Simulation summary

Compound & Space group & Theory & G0W0 quasiparticle lifetime of electrons 15 eV above the conduction band minimum [fs] \\
\hline
ordered Ba₀.₈Sr₀.₂O & I4/m & G0W0 from r2SCAN & 1.05 \\